Computed values

formula, symmetry, case, observed, method, remark, result
RuCo2Al, -, "(110)-oriented film, ~8 Å thick, outermost Al replaced by Ga", -, HSEsol, -, density of states within about 0.2 eV of the Fermi level 0.336 states/eV per atom; spin polarisation near the Fermi level -18.32 %; largest spin moment on one atom 2.008 μB
YAuO (100) surface, P4/nmm, 3.8 Å slab, -, r²SCAN, -, electron affinity 3.33 eV
CsRbLiCdF6, F-43m, -, -, SevenNet-0 (machine-learned potential), -, shear modulus (Hill average) 8.41 GPa; Young's modulus (Hill average) 23.24 GPa; highest zone-centre vibration of the computed cell 329.3 cm⁻¹; Poisson's ratio (Hill average) 0.382; longitudinal speed of sound in a polycrystal 3.142 km/s; transverse speed of sound in a polycrystal 1.371 km/s
MgCdGe, F-43m, -, -, HSE06, -, theoretical band gap 0.00 eV
La2PdNi3Ga4, P-4m2, "neutral Ga monovacancy (site 2 of 3), 30-atom simulation cell, with respect to the elemental phases", -, PBEsol, -, formation energy 2.29 eV
AuCu5, Cmmm, "(100) surface, 5.5 Å film", -, EAM (force field), -, surface energy 1.41 J/m2
PdPtGe, P6_3mc, -, -, PBEsol, without LO-TO splitting, highest zone-center phonon frequency 233 cm-1
Mg3Y2Au4, P-3m1, "(0001) surface, 9.5 Å film", -, PBEsol, -, theoretical band gap 0.00 eV
Mn2AgSnSe4, I-42m, "Ga substituting for Sn, 1 of 4 replaced", -, PBEsol+DMFT, -, largest lasting moment of a d shell in the paramagnet 4.305 μB; largest instantaneous moment of a d shell 4.365 μB
Hf3Ti3Ge2Si (10-10) surface, P-62m, 18.1 Å slab, -, r2SCAN+SOC, -, work function 3.79 eV
copper(I) tetracyanoborate, P-43m, "Ta substituting for Cu, 1 of 4 replaced", -, MACE-MPA-0 (machine-learned potential), -, substitution energy -1.30 eV
Na3Ce2C4O12F, P6_3/mmc, -, -, HSE06, -, net magnetic moment 0.09 μB/atom
In4GaAl2As7, R3m, "neutral In interstitial, 42-atom cell", -, HSE06, -, theoretical widest gap near the Fermi level 0.492 eV; theoretical gap between filled and empty levels 0.000 eV
Pt2SSe3, -, "neutral Pt-on-Se antisite (site 1 of 2) in a sheet, 24-atom cell", -, GFN1-xTB (tight binding), -, theoretical widest gap near the Fermi level 1.052 eV; theoretical gap between filled and empty levels 1.052 eV
BaPtPdAl2 (110) surface, Cmme, 4.5 Å slab, -, v2-sregTM, doubtful, density of states within about 0.2 eV of the Fermi level 0.515 states/eV per atom
KYTe2, R-3m, -, -, HSE06, -, theoretical smallest direct gap 3.046 eV
LiNbO3-type zinc metastannate, -, -, band gap = 3.4 eV, DD-r2SCANH, -, theoretical widest gap near the Fermi level 4.129 eV; theoretical gap between filled and empty levels 4.129 eV
RuPd7, Fm-3m, "Mn substituting for Ru, 1 of 4 replaced", -, PBEsol, doubtful, net spin moment of the cell 1.478 μB
RuAuZn2, P4/mmm, -, -, HSE06, -, density of states within about 0.4 eV of the Fermi level 0.275 states/eV per atom
NbCoTe2, P3m1, "neutral Co-on-Nb antisite, 36-atom cell, from the pure elements", -, r2SCAN+rVV10, -, formation energy 2.07 eV
Hf5TiTe6, P-62m, -, -, HSE06, -, volume 22.9 Å³/atom
Ca4Sb2N, -, "(100)-oriented film, approximately 10 Å thick, indexed in the unit cell of the ordered structure", -, mBEEF, -, work function 4.17 eV
Ta2Nb5 (0001) surface, R-3m, 19.9 Å slab, -, MACE-MPA-0 (machine-learned potential), -, surface energy 2.78 J/m2
NaBa3SbO6, R-3c, "neutral Ba monovacancy, 44-atom simulation cell, with respect to the elemental phases", -, r²SCAN, -, formation energy 9.00 eV
Sr2Pt4NiGe3, P-4m2, "neutral Ni on the Pt site (site 3 of 3), 30-atom simulation cell", -, HSE06, -, density of states within about 0.4 eV of the Fermi level 0.483 states/eV per atom
MgGeN2, I-42d, "(110) surface, 8.3 Å film", -, revTPSS, -, ionization energy 5.31 eV
Ge3As2P, C2/m, "neutral O interstitial, 36-atom cell, from the pure elements", -, r²SCAN, doubtful: it includes the strain energy of another functional's geometry, formation energy -1.90 eV
Ti3InN, C2/m, -, -, HSE06, -, theoretical band gap 0.00 eV
Ag3VSe4, P-43m, "neutral V vacancy, 32-atom cell, from the pure elements", -, HSE06, doubtful: it includes the strain energy of another functional's geometry, formation energy 7.71 eV
Mg3Al2SiO8, Cm, -, -, MACE-MPA-0+D3(BJ) (machine-learned potential), -, bulk modulus 161 GPa
W2MoS4Te2, Cm, "ultrathin sheet, number of layers: 2", -, HSE12s, doubtful, ionization energy 3.96 eV
MoCr, -, "(110)-oriented film, ~10 Å thick, outermost Cr replaced by Ti", -, HSE06, -, work function 4.97 eV